- scission of COOH* into CO$_2$* and H* on γ-TiAl(110) terminated by Al: rev-vdW-DF2 O-H bond length in the transition state (breaking bond) 1.26 Å, abs(ν$_{imag}$) at the TS, rigid slab 1373 cm-1, net adsorbate charge at the transition state from Bader analysis -2.56 e, zero-point vibrational energy correction to the forward reaction barrier -0.19 eV